- Sc2RuAgC (P4/mmm, #123), B_C, on 1 of 6 sublattice sites: PET-MAD-S 1.6 (machine-learned potential) substitution energy 0.81 eV
- Cd2OS (Cm, #8), (010) surface, film thickness 3.9 Å: HISS ionization potential 7.13 eV
- TiRh2Si (I4/mmm, #139), Ti_Rh⁰, 32 atoms per supercell, pure elements as reference: HSE06 hybrid DFT (remark: doubtful: it includes the strain energy of another functional's geometry) formation energy 1.54 eV
- InGa4P2Sb3 (Cm, #8), Sn_Sb (next to 2 Ga and 2 In), on 1 of 9 sublattice sites: DFT (PBEsol) DOS near E_F (about ±0.4 eV) 0.073 states/eV per atom
- Bi4As3 (R-3m), neutral Bi vacancy (6-fold site), 28-atom cell, Bi-rich: DFT (PBEsol) formation energy 0.63 eV
- In2GeTe (I-42d), (110) surface, 6.8 Å film: HSE06 hybrid DFT electron affinity 4.08 eV
- NbCo3Ni3Al (Amm2, #38), Va_Co⁰ (site 2 of 2), supercell size: 32 atoms: DFT (PBEsol) average nearest-neighbor outward relaxation at the defect site -0.021 Å, largest host-atom relaxation distance 0.118 Å
- Cu5As2O10 (P-1, #2), Va_Cu⁰ (site 3 of 3), supercell size: 34 atoms: HSE06 hybrid DFT computed largest energy gap near the Fermi level 1.694 eV, computed occupied-unoccupied gap 1.694 eV, total magnetization of the cell 7 μ_B, maximum local spin moment 0.777 μ_B
- Ti2Pd2In (P4/mbm, #127), (100) surface, film thickness 14.7 Å: DFT-LDA (remark: doubtful: it includes the strain energy of another functional's geometry) γ_surf 2.18 J/m2
- Pd2AgSb (Fm-3m, #225), (110) surface, film thickness 11.4 Å: mBEEF (remark: doubtful: it includes the strain energy of another functional's geometry) γ_surf 0.73 J/m2
- SrCd2PbTe4 (P2/m): r2SCAN meta-GGA (remark: doubtful: the gap is so narrow that the bands may be inverted) electron effective mass m* 0.17 m_e
- Ba3ZrTi2O9 (P-3m1, #164), Va_Ti⁰, supercell size: 30 atoms: r2SCAN meta-GGA total magnetization of the cell 4 μ_B, maximum local spin moment 0.619 μ_B
- Zr2CrN3 (Immm, #71), (001) surface, film thickness 9.3 Å: DFT-LDA workfunction 3.34 eV
- HfCrRuAl (F-43m, #216), (110) surface, film thickness 6.6 Å: r2SCAN meta-GGA maximum local spin moment 3.584 μ_B
- NaLiTe (Pnma), (100) surface, 11.4 Å film: TPSS computed band-gap energy 1.94 eV
- Pd2Al (Pnma, #62), (100) surface, film thickness 5.4 Å: HSE06 hybrid DFT computed band-gap energy 0.00 eV
- Ag3NO3Se (R3c, #161), Bi_Se, on 1 of 4 sublattice sites: r2SCAN meta-GGA substitution energy 1.36 eV
- Pt3Cu4 (I4/mmm): MEAM (force field) elastic stiffness c44 78.81 GPa, ν_H 0.359, longitudinal wave speed c_L in a polycrystal 4.100 km/s, polycrystalline shear wave velocity 1.921 km/s, Debye temperature from elastic constants 271.7 K
- TaCu5 (P4/mmm, #123): PET-OMat-S (machine-learned potential) elastic stiffness c44 93.13 GPa, ν_H 0.360, longitudinal wave speed c_L in a polycrystal 4.417 km/s, polycrystalline shear wave velocity 2.067 km/s, Debye temperature from elastic constants 294.9 K
- perovskite LaZrNO2, C_N, on 1 of 8 sublattice sites: DFT-LDA (remark: doubtful) total magnetization of the cell 0.274 μ_B, maximum local spin moment 0.156 μ_B
- AgAlO2 (I-42d): HSE06 hybrid DFT formation enthalpy -2.03 eV per atom
- AuAg4 (I4/m, #87): EAM (force field) bulk modulus K 105 GPa
- Mg3MoO6 (R3, #146), Au_Mg (site 2 of 3), with 16.7% gold: HSE12 (remark: doubtful) computed largest energy gap near the Fermi level 1.803 eV
- Ti2Si (I4/mcm, #140): HSE06 hybrid DFT computed band-gap energy 0.00 eV